First-principles data

| Compound | Space group | System | Method | Shortest Sn–O bond length at peak stress among bonds present in the unstrained crystal [Å] | Maximum Sn–O bond length at peak stress (bonds as defined in the unstrained crystal) [Å] |
|---|---|---|---|---|---|
| SnO2 | P4_2/mnm | rutile-type structure, in shear on (001) along [010], other stresses relaxed | r²SCAN | 2 | 2.22 |